Calculated properties

With r2SCAN, we obtain for TlSe-type InGaSe2 (starting from the I4cm structure) a heat of formation of -0.63 eV/atom.

Calculations on zinc cadmium tin oxide (ZnCdSn2O6) (space group R3, rhombohedral) with MACE-MPA-0 (machine-learned potential) yield a heat of formation of -1.61 eV/atom.

Calculations on MnVSe3 (space group P21/m) with r²SCAN+rVV10 yield a heat of formation of -0.85 eV/atom.

Calculations on CBr2Se4 (space group Pna21, orthorhombic) with LDA (remark: doubtful: it includes the strain energy of another functional's geometry) yield a heat of formation of 0.08 eV/atom.